Computed values

When InN₃ScY (No. 44) is calculated with DFT-PBEsol, the compression modulus is 182 GPa. We ran PET-OMAD-S+D3(BJ) (machine-learned potential) on KLuTe₂ (No. 166) and found that its compression modulus is 36 GPa. When Al₆FeHfOs₂Ti₂ (No. 44) is calculated with DFT-PBEsol, the compression modulus is 175 GPa. We ran MACE-MPA-0 (machine-learned potential) on ZrV3Co2 (Fmm2) and found that its compression modulus is 137 GPa. We ran PET-OMAD-S (machine-learned potential) on WSi5C6 (P3m1) and found that its compression modulus is 218 GPa. We ran MACE-MPA-0 (machine-learned potential) on Zn7Se6Te (R3m) and found that its compression modulus is 54 GPa. When IrMo₆Pt (No. 200) is calculated with PET-OMAD-S (machine-learned potential), the compression modulus is 274 GPa. We ran PET-OMat-S (machine-learned potential) on SScSeY (No. 8) and found that its compression modulus is 84 GPa. When Al₂As₅Ga₂In (No. 160) is calculated with PET-OMat-S (machine-learned potential), the compression modulus is 59 GPa. We ran MACE-MPA-0 (machine-learned potential) on CuGaLa₂Sb (No. 123) and found that its compression modulus is 48 GPa. When HfO₆ScTa (No. 102) is calculated with MACE-MPA-0+D3(BJ) (machine-learned potential), the compression modulus is 209 GPa. When As₂Ni₂Ta (No. 164) is calculated with PET-OMat-S (machine-learned potential), the compression modulus is 153 GPa. When NbS₃TeTi (No. 156) is calculated with r2SCAN+D3(BJ), the compression modulus is 45 GPa. When F₂NaSe₂ (No. 12) is calculated with DFT-HSE06, the compression modulus is 17 GPa. We ran SevenNet-0 (machine-learned potential) on Au₂O₆ScY (No. 10) and found that its compression modulus is 115 GPa. When GeMg₂Pt₂Si₃Sr₂ (No. 5) is calculated with PET-MAD-S 1.6 (machine-learned potential), the compression modulus is 77 GPa. When Cs₆SSeTe₂ (No. 143) is calculated with PET-MAD-S 1.6 (machine-learned potential), the compression modulus is 13 GPa. When Cd₃HgSTe₃ (No. 156) is calculated with Stillinger-Weber (force field), the compression modulus is 47 GPa. When Na2Mg2PSb (P4mm) is calculated with DFT-PBEsol, the compression modulus is 33 GPa. When Ca₂Ni₂Re (No. 12) is calculated with PET-OMat-S (machine-learned potential), the compression modulus is 74 GPa. When B₆Nb₂Ta (No. 166) is calculated with DFT-HSE06, the compression modulus is 315 GPa. We ran DFT-PBEsol on PtRuSi₂Ti₂ (No. 31) and found that its compression modulus is 208 GPa. We ran DFT-PBEsol on CsMg₂P₂Rb (No. 99) and found that its compression modulus is 24 GPa. We ran AM05 on InGa2Sb3 (Imm2) and found that its compression modulus is 47 GPa.